Computed values

## Mg2CaNSb (space group P4/mmm)
DFT-r2SCAN results
hole effective mass (harmonic mean over directions): 0.134 m0

## Be3MgS2Te2 (space group R3m)
OFR2 results
hole effective mass (harmonic mean over directions): 0.427 m0

## Al2CO (space group P-4m2)
LMBJ results
hole effective mass (harmonic mean over directions): 0.772 m0

## Cu2MgSiSe4 (space group I-42m)
BEEF-vdW results
hole effective mass (harmonic mean over directions): 0.354 m0

## ZrLaSbO6 (space group P312)
mTASK results
hole effective mass (harmonic mean over directions): 1.781 m0

## sodium titanium chloride Na2TiCl6 (space group P-3m1)
DFT (LDA) results
hole effective mass (harmonic mean over directions): 1.239 m0

## strontium calcium gallium arsenide Sr3Ca3Ga4As8 (space group C2)
vdW-DF3-opt2 results
hole effective mass (harmonic mean over directions): 0.189 m0

## Ga3AlSb2P2 (space group Cmm2)
DFT-r2SCAN results
hole effective mass (harmonic mean over directions): 0.169 m0

## GeSi9 (space group I-4)
DFT (LDA) results
hole effective mass (harmonic mean over directions): 0.210 m0

## barium calcium telluride Ba4CaTe5 (space group I4/mmm)
vdW-DF2 results
hole effective mass (harmonic mean over directions): 0.438 m0

## rubidium potassium cadmium sulfide RbKCdS2 (space group I-4m2)
DFT-r2SCAN results
hole effective mass (harmonic mean over directions): 1.686 m0

## Ga2MgGeN4 (space group I-4)
HLE17 results
remark: doubtful
hole effective mass (harmonic mean over directions): 0.588 m0

## barium gallium aluminum selenide BaGaAlSe4 (space group P4/nbm)
DFT-PBEsol results
hole effective mass (harmonic mean over directions): 0.584 m0
isotropic shear modulus μ (Hill approximation): 16.66 GPa
isotropic Young's modulus in the Voigt–Reuss–Hill (VRH) scheme: 42.24 GPa
c11: 49.83 GPa
c12: 16.94 GPa
c13: 16.45 GPa

## AlGaB2P4 (space group Amm2)
rSCAN results
hole effective mass (harmonic mean over directions): 0.276 m0

## Ge2NiCl6 (space group P-3)
r2SCAN+rVV10 results
hole effective mass (harmonic mean over directions): 2.944 m0
isotropic shear modulus μ (Hill approximation): 9.50 GPa
isotropic Young's modulus in the Voigt–Reuss–Hill (VRH) scheme: 24.33 GPa
maximum local spin moment: 1.581 μ_B
Poisson's ratio (Voigt–Reuss–Hill average): 0.281

## silver indium zirconium selenide AgInZrSe3 (space group P21/m)
DFT-r2SCAN results
hole effective mass (harmonic mean over directions): 0.403 m0
highest Γ-point phonon frequency of the simulation cell: 227.2 1/cm